DFT results

DFT-r2SCAN gives the (023) orthorhombic tritantalum pentanitride surface a surface formation energy of 1.29 J/m2. DFT-r2SCAN predicts that Cu₈Bi (space group P-1, no. 2) has a volumetric mass density of 9.29 g cm⁻³, an energy above the lowest-energy combination of other phases of 26 meV/atom, a cohesive energy (E_coh) of 3.69 eV per atom and a D(EF) of 0.31 per eV per atom. DFT-r2SCAN gives NaAgSiF6 (space group P212121) a cell volume per atom of 13.5 Å^3/atom. r2SCAN+U gives Ni₃SiO₅ (space group P-1, no. 2) a formation energy per atom of -1.80 eV per atom. DD-RSH-CAM predicts that Al₃B₇O₁₂N₂ (space group P3m1, no. 156) has a computed Eg^dir − Eg (DD-RSH-CAM) of 0.00 eV. DFT-r2SCAN gives CoPd₅Pb₂Bi₂Se₄ (space group C2, no. 5) a cell volume per atom of 22.0 Å^3/atom. r2SCAN+rVV10 gives YZr₂Te₃ (space group Imm2, no. 44) a formation energy per atom of -1.20 eV per atom. r2SCAN+U predicts that Ni₂MoO₆ (space group P1, no. 1) (remark: the magnetic order is undecided) has a maximum local magnetic moment of 1.74 μB, a μ0M of 0.23 T, an absolute DOS spin polarization at EF of 100 % and a min(E_non-FM) − EFM of -16 meV per magnetic atom. r2SCAN+rVV10 predicts that Ru₂O₃(SO₃) (space group P2₁, no. 4) has a net spin moment of 0.00 μB/atom. DFT-r2SCAN gives Magnéli phase V₇O₁₃ a volumetric mass density of 4.72 g cm⁻³, an energy above the lowest-energy combination of other phases of 1 meV/atom, a cohesive energy (E_coh) of 6.14 eV per atom and a D(EF) of 0.26 per eV per atom. DFT-r2SCAN gives Na₃Sr₅Nb₄V₄O₂₄ (space group P1, no. 1) a cell volume per atom of 11.9 Å^3/atom. r2SCAN+U gives Cu₅FeAlRh₅O₁₃ (space group P3m1, no. 156) a volumetric mass density of 6.57 g cm⁻³ and an energy above the lowest-energy combination of other phases of 16 meV/atom. DFT-r2SCAN predicts that strontium carbonate (SrCO₃) (space group Cmcm, no. 63) has a formation energy per atom of -2.33 eV per atom. Experimentally, SrCO3 (strontianite, Pnma) has a formation enthalpy of -291.4 kcal/mol. DFT-r2SCAN gives TaCoRu₂ (space group P4/mmm, no. 123) a maximum local magnetic moment of 2.22 μB, a μ0M of 0.63 T, an absolute DOS spin polarization at EF of 56 % and a min(E_non-FM) − EFM of 5 meV per magnetic atom. DFT-r2SCAN predicts that Cr2Ge (space group Pmmn) has a volumetric mass density of 6.51 g cm⁻³, a cohesive energy (E_coh) of 3.63 eV per atom and a D(EF) of 0.717 per eV per atom. DFT-r2SCAN predicts that the (011) Cr₂CoP₃ surface (space group Pnma, no. 62) has a surface formation energy of 1.38 J/m2.